Simulation summary

## clean rutile-type SnO2(110), etch step *OH + *OH → *O + H2O(g) (H2O forming from OH and a neighbouring OH; once the site has reacted with 2 HCl), 1.29 nm² slab model
r2SCAN+rVV10 results
remark: sensitive to the slab's thickness
O-H distance at the transition state (a bond that the reaction forms): 1.25 Å
O-H distance at the transition state (a bond that the reaction breaks): 1.26 Å
O-Sn distance at the transition state (a bond that the reaction breaks, shorter of two): 2.12 Å
O-Sn distance at the transition state (a bond that the reaction breaks, longer of two): 3.28 Å
lower bound on the transition state's imaginary frequency: 1305 cm-1